Simulation summary

| crystal | space group | functional | result |
|---|---|---|---|
| TaNb2 | I4/mmm | r²SCAN | imaginary part of the interband dielectric function at 0.5 eV 35; imaginary part of the interband dielectric function at 0.75 eV 11; imaginary part of the interband dielectric function at 1 eV 8.2; imaginary part of the interband dielectric function at 1.25 eV 9.8; imaginary part of the interband dielectric function at 1.5 eV 11; imaginary part of the interband dielectric function at 2 eV 12 |
| ordered Ca4Sb2.5As0.5 | I-4, #82 | HSE06 | calculated bandgap 0.00 eV |
| Ac1 Al3 B4 O12 | R32, #155 | HSE06 | calculated bandgap 7.23 eV |
| Cr3 Ni1 S6 | R-3, #148 | r²SCAN | nickel 3d density of states at the Fermi energy per eV per nickel atom 0.36; chromium 3d density of states at the Fermi energy per eV per chromium atom 0.36; sulfur 3p density of states at the Fermi energy per eV per sulfur atom 0.46 |
| Al2 Ga2 Mg3 | Immm, #71 | r²SCAN | mean net atomic charge of Mg from Bader analysis 1.50 e; mean net atomic charge of Ga from Bader analysis -1.90 e; mean net atomic charge of Al from Bader analysis -0.34 e |
| La2 Mg2 N1 Sb2 | I4/mmm, #139 | r²SCAN | K0 63 GPa |
| Ba1 Br6 Li1 Pu1 | P-31c, #163 | r2SCAN+U | average Bader volume per Li atom 4.1 Å3; average Bader volume per Ba atom 29.5 Å3; average Bader volume per Pu atom 21.6 Å3; average Bader volume per Br atom 43.1 Å3 |
| CaAu3Sn | P4/nmm | r²SCAN | average Bader volume per Ca atom 15.1 Å3; average Bader volume per Au atom 25.2 Å3; average Bader volume per Sn atom 23.5 Å3 |